{"compound": "baddeleyite (ZrO2)", "system": "La-for-Zr substitution complexed with a vacant O site, charge -1, on the O site with 3 Zr at 2.05 to 2.16 Å, atom: O with 2 Zr at 1.99 to 2.10 Å and 1 La at 2.25 Å, 2.3 Å from the defect", "method": "r2SCAN", "remark": "the vacancy's electrons may be shared out unevenly", "Bader charge of O (ground state) [e]": -1.29, "change in the Bader charge of O (from the perfect crystal) [e]": 0.01}
{"compound": "Mo2C", "space_group": "Pbcn", "system": "O trapped at a vacancy of C, O coordinated by 6 Mo", "method": "r2SCAN", "Bader charge of O [e]": -1.30, "Bader volume of O [Å³]": 8.3}
{"compound": "m-HfO2", "system": "In-for-Hf substitution complexed with a S-for-O substitution, q = +1, 3-fold coordinated O site, host O–Hf bond lengths 2.04–2.14 Å", "method": "r2SCAN", "Bader charge of O (one atom 3.2 Å from the defect's centre) [e]": -1.34, "Bader charge of Hf (one atom 3.2 Å from the defect's centre) [e]": 2.62, "Bader charge of O (mean over 3 atoms 3.3 Å from the defect's centre) [e]": -1.31, "Bader charge of O (mean over 2 atoms 3.5 Å from the defect's centre) [e]": -1.31, "Bader charge of O (one atom 3.8 Å from the defect's centre) [e]": -1.29, "Bader charge of O (one atom 4.5 Å from the defect's centre) [e]": -1.34}
{"compound": "GaN(10-10) with one NH2 on each surface Ga atom and one H on each surface N atom", "system": "O atom (in O2; bonded to O, and to Ga of the surface; accepting an H bond from N) of reacted O3 (split into H2NO (with NH2 from the slab, with no bond to the surface) and O2 (on Ga)), coverage 1.01 × 10¹⁴ cm⁻²", "method": "r²SCAN on r²SCAN+rVV10 geometries", "remark": "other products may be lower", "Bader charge of O (ground state) [e]": -0.60, "Bader charge of O (with the core hole, counting its charge) [e]": -0.34, "adsorbate's gain of Bader electrons with the core hole (which overstates the charge transfer)": 0.48}